Simulation summary

KScNb2O6 in P4/mmm by MACE-MPA-0 (machine-learned potential) → formation energy -2.54 eV per atom
O4TiV in Cmmm, No. 65 by DFT-PBE → formation energy -2.67 eV per atom
CSi2 in Cm by PET-MAD-S 1.6 (machine-learned potential) → formation energy 0.23 eV per atom
ZrNb3O8 in Pmm2 by DFT-PBEsol (remark: doubtful: it includes the strain energy of another functional's geometry) → formation energy -2.68 eV per atom
SiSn in P-3m1 by DFT-PBE (remark: doubtful: it includes the strain energy of another functional's geometry) → formation energy 0.26 eV per atom
Cd7HgSe8 in Cm, No. 8 by DFT-PBEsol → formation energy -0.51 eV per atom
NiPdSn8 in C222, No. 21 by MACE-MPA-0 (machine-learned potential) → formation energy -0.18 eV per atom
lead titanate in Amm2, No. 38 by DFT (LDA) (remark: doubtful: it includes the strain energy of another functional's geometry) → formation energy -2.58 eV per atom [expt.: PbTiO3 (distorted CaTiO3 type, P4mm): formation enthalpy -286.5 kcal/mol (298 K)]
ClHg2P in P3m1, No. 156 by DFT (LDA) → formation energy -0.20 eV per atom
NbS4Se4Sn3 in Pm, No. 6 by PBE+D3(BJ) → formation energy -0.39 eV per atom
SeTe7Zr4 in P3m1, No. 156 by rVV10 → formation energy -0.78 eV per atom
CSi3 in Pm, No. 6 by DFT (r2SCAN) (remark: doubtful: it includes the strain energy of another functional's geometry) → formation energy 0.29 eV per atom
scandium tantalate in P-4m2, No. 115 by DFT-PBEsol → formation energy -3.17 eV per atom
CaPbTi2O6 in Imm2 by rSCAN (remark: doubtful: it includes the strain energy of another functional's geometry) → formation energy -3.02 eV per atom
AgMnP in P-62m, No. 189 by DFT (r2SCAN) (remark: not the ground state; doubtful: it includes the strain energy of another functional's geometry) → formation energy -0.05 eV per atom
NbSnTe4 in P3m1, No. 156 by PBE+D3(BJ) → formation energy -0.19 eV per atom
GeWS3Se in P3m1 by rev-vdW-DF2 → formation energy -0.39 eV per atom
Fe2IrNi4Pd in Pmmm, No. 47 by PET-OMat-S (machine-learned potential) → formation energy -0.02 eV per atom
HfO4Sn in R-3m, No. 166 by LAK (remark: doubtful: it includes the strain energy of another functional's geometry) → formation energy -2.78 eV per atom
F10InMn2Rb in Pmma, No. 51 by PBE+U → formation energy -2.75 eV per atom
GaPb in Pm-3m, No. 221 by optB86b-vdW → formation energy 0.07 eV per atom
MoTe4Ti in P-3m1, No. 164 by optB88-vdW (remark: doubtful: it includes the strain energy of another functional's geometry) → formation energy -0.39 eV per atom
CuNaO8Re2 in I-4, No. 82 by SevenNet-l3i5 (machine-learned potential) → formation energy -1.47 eV per atom
CrLi6Na2O6 in P63cm, No. 185 by PBE+U → formation energy -2.02 eV per atom